DFT results

[r2SCAN] O5Sc6 [No. 12], spin-orbit: if heavy: Allen-Dynes logarithmic average frequency ω_ln (r2SCAN, any SOC correction included) = 26.5 meV, defect-free London length λ_L calculated with r2SCAN, including the spin-orbit correction if any = 83 nm, clean-limit coherence length (r2SCAN, with any SOC correction) = 27 nm, superconducting gap variation across the Fermi surface (r2SCAN, SOC-corrected where applicable) = 29 %, r2SCAN λ⟨ω²⟩ with spin-orbit correction where applied = 740 meV², thermodynamic critical field H_c at 0 K = 116 mT